According to HSE06 (partly with r2SCAN force constants) + T-matrix, La replacing Ga in wurtzite GaN (neutral) (remark: not checked against measurements; from a small supercell, whose images affect the defect strongly) has a ν_res for phonon scattering of 2.6 THz.